We ran r²SCAN on BeCaF₅K (No. 15) and found that its distance between the nearest beryllium and fluorine atoms is 1.57 angstrom, its distance between the nearest calcium and fluorine atoms is 2.14 angstrom and its distance between the nearest potassium and fluorine atoms is 2.45 angstrom.

When AsZnZr₂ (No. 38) is calculated with r²SCAN, the distance between the nearest zinc and arsenic atoms is 2.54 angstrom and the distance between the nearest zirconium and zinc atoms is 2.72 angstrom.

When GaNa₃Np₃S₈ (No. 166) is calculated with r²SCAN, the distance between the nearest gallium and sulfur atoms is 2.54 angstrom, the distance between the nearest neptunium and sulfur atoms is 2.76 angstrom and the distance between the nearest sodium and sulfur atoms is 2.90 angstrom.

We ran r2SCAN+rVV10 on Br₁₂Mg₇S (No. 148) and found that its distance between the nearest magnesium and bromine atoms is 2.61 angstrom and its distance between the nearest magnesium and sulfur atoms is 2.65 angstrom.

When La₅RhTe₄ (No. 139) is calculated with r2SCAN+rVV10, the distance between the nearest lanthanum and rhodium atoms is 2.66 angstrom and the distance between the nearest lanthanum and tellurium atoms is 3.22 angstrom.

When AlIrTaTc (No. 216) is calculated with r²SCAN, the distance between the nearest tantalum and iridium atoms is 2.68 angstrom, the distance between the nearest tantalum and technetium atoms is 2.68 angstrom and the distance between the nearest technetium and aluminum atoms is 2.68 angstrom.

When K₂LuO₈RbV₂ (No. 164) is calculated with r²SCAN, the distance between the nearest vanadium and oxygen atoms is 1.65 angstrom, the distance between the nearest lutetium and oxygen atoms is 2.20 angstrom, the distance between the nearest potassium and oxygen atoms is 2.60 angstrom and the distance between the nearest rubidium and oxygen atoms is 3.06 angstrom.

When CoRu₃Si₄Sr₂ (No. 115) is calculated with r²SCAN, the distance between the nearest cobalt and silicon atoms is 2.34 angstrom, the distance between the nearest ruthenium and silicon atoms is 2.34 angstrom and the distance between the nearest strontium and silicon atoms is 3.30 angstrom.